Simulation summary

Task: estimate the DFT-r2SCAN result for Cs2AuAs (Cmcm, No. 63).
Answer: hole conductivity effective mass (directional harmonic mean) 0.982 m0, GH 5.81 GPa, Hill Young's modulus EH 15.70 GPa, νH 0.352 and longitudinal sound speed in the polycrystalline material 2.057 km s⁻¹

Task: estimate the DFT-PBEsol result for GaSbO4 (Pnc2) (remark: doubtful).
Answer: hole conductivity effective mass (directional harmonic mean) 2.644 m0

Task: estimate the HSE06+D3 result for C7H6P2 (P21) (remark: doubtful).
Answer: hole conductivity effective mass (directional harmonic mean) 3.333 m0

Q: What does DFT-r2SCAN give for NiMn2TiO6 (R3) (remark: doubtful)?
A: The hole conductivity effective mass (directional harmonic mean) is 2.313 m0.

Q: What does r2SCAN+D4 give for BaP2O4H4 (Ccce) (-1% uniaxial strain along [001])?
A: The hole conductivity effective mass (directional harmonic mean) is 1.514 m0.

Task: estimate the DFT-r2SCAN result for Pb4Nb2O9 (P63/m).
Answer: hole conductivity effective mass (directional harmonic mean) 1.112 m0

Q: What does DFT (LDA) give for BaSr3SeTe3 (Amm2, No. 38) ((010) in-plane biaxial strain of -1%)?
A: The hole conductivity effective mass (directional harmonic mean) is 0.377 m0.

Q: What does DFT-HSE06 give for K2AgF3 (P-3m1, No. 164) (remark: doubtful)?
A: The hole conductivity effective mass (directional harmonic mean) is 8.616 m0.

Q: What does r2SCAN+D4 give for MgO2 (Pa-3, No. 205) (remark: doubtful)?
A: The hole conductivity effective mass (directional harmonic mean) is 3.845 m0.

Task: estimate the DFT (LDA) result for AlB2N3 (Cm, No. 8) (remark: doubtful).
Answer: hole conductivity effective mass (directional harmonic mean) 1.061 m0

Task: estimate the DFT-HSE06 result for In3Y4BN8 (P3m1, No. 156) (at a pressure of 2.5 GPa) (remark: doubtful).
Answer: hole conductivity effective mass (directional harmonic mean) 0.459 m0

Task: estimate the DFT-HSE06 result for RbIBr (Cm) (on the lattice of CsIBr) (remark: doubtful).
Answer: hole conductivity effective mass (directional harmonic mean) 0.361 m0

Task: estimate the DFT-PBEsol result for Ba3Sc2Cu2O5S2 (I4/mmm, No. 139) ((110) in-plane biaxial strain of -0.5%).
Answer: hole conductivity effective mass (directional harmonic mean) 1.143 m0, strain energy 0.547 meV atom⁻¹ and mean in-plane normal stress in the tension-positive convention -0.895 GPa

Q: What does r2SCAN+rVV10 give for C6H9N5Pd (P-1, No. 2) (remark: doubtful)?
A: The hole conductivity effective mass (directional harmonic mean) is 4.138 m0.

Q: What does DFT-PBEsol give for cubic KTaO3 (remark: doubtful)?
A: The hole conductivity effective mass (directional harmonic mean) is 1.458 m0.

Q: What does TASK give for YGaAl2N4 (C2/m)?
A: The hole conductivity effective mass (directional harmonic mean) is 0.524 m0.

Task: estimate the rev-vdW-DF2 result for Ba2BiTaO6 (R-3, No. 148) (at a pressure of 6 GPa) (remark: doubtful).
Answer: hole conductivity effective mass (directional harmonic mean) 0.405 m0

Q: What does DFT-r2SCAN give for orthorhombic ZnGeN2 (Pna2_1, No. 33) (+2% [001] uniaxial strain)?
A: The hole conductivity effective mass (directional harmonic mean) is 0.524 m0, the strain energy is 4.690 meV atom⁻¹ and the σ_uniaxial (tensile > 0) is 6.696 GPa.

Task: estimate the mBEEF result for Ga2SiGeO6 (P31m) (at 12 GPa).
Answer: hole conductivity effective mass (directional harmonic mean) 0.956 m0

Q: What does AM05 give for Lu2C3N6 (C2/m, No. 12) (remark: doubtful)?
A: The hole conductivity effective mass (directional harmonic mean) is 1.387 m0.

Task: estimate the rev-vdW-DF2 result for octahydridosilsesquioxane (Si2O3H2) (R-3) (remark: doubtful).
Answer: hole conductivity effective mass (directional harmonic mean) 6.628 m0

Q: What does rMGGAC give for LiRhSe2 (P-3m1, No. 164) (remark: doubtful)?
A: The hole conductivity effective mass (directional harmonic mean) is 0.975 m0.

Q: What does TM give for AlCl3 (P21/c) (at 8 GPa)?
A: The hole conductivity effective mass (directional harmonic mean) is 1.290 m0.

Q: What does optPBE-vdW give for Cu2HgSiS2TeSe (P1, No. 1) (ε_biax = -4.5% in the (001) plane, all other strains zero) (remark: doubtful)?
A: The hole conductivity effective mass (directional harmonic mean) is 0.601 m0.

Q: What does vdW-DF give for YGaI2Cl2 (P-1, No. 2) (ε_biax = +2% in the (001) plane, all other strains zero)?
A: The hole conductivity effective mass (directional harmonic mean) is 0.790 m0.

Task: estimate the PBEsol+D3 result for SrAsH (R3m, No. 160) ((0001) in-plane biaxial strain of +1.5%).
Answer: hole conductivity effective mass (directional harmonic mean) 0.229 m0, strain energy 1.929 meV atom⁻¹ and mean in-plane normal stress in the tension-positive convention 1.051 GPa

Q: What does DFT-PBEsol give for ZrSiC2 (P3m1) (+0.75% biaxial strain in the (0001) plane)?
A: The hole conductivity effective mass (directional harmonic mean) is 0.305 m0, the strain energy is 1.158 meV atom⁻¹ and the mean in-plane normal stress in the tension-positive convention is 2.057 GPa.

Q: What does DFT-r2SCAN give for In2CS (I-42d, No. 122)?
A: The hole conductivity effective mass (directional harmonic mean) is 0.216 m0 and the median optical transition energy E_med is 5.026 eV.

Task: estimate the DFT-HSE06 result for NaNbO3 (P4mm, No. 99) (remark: doubtful).
Answer: hole conductivity effective mass (directional harmonic mean) 1.489 m0

Q: What does DFT-r2SCAN give for ScGa3C3 (P63/mmc)?
A: The hole conductivity effective mass (directional harmonic mean) is 0.365 m0.

Q: What does DFT (LDA) give for Pb4SSe2Te (I-42m, No. 121) (remark: doubtful: the gap is so narrow that the bands may be inverted)?
A: The hole conductivity effective mass (directional harmonic mean) is 0.502 m0.

Task: estimate the rev-vdW-DF2 result for SeS (P1, No. 1) (at a pressure of 3 GPa) (remark: doubtful: it relaxed to a cell whose proportions differ from the given one's by over 8%).
Answer: hole conductivity effective mass (directional harmonic mean) 0.253 m0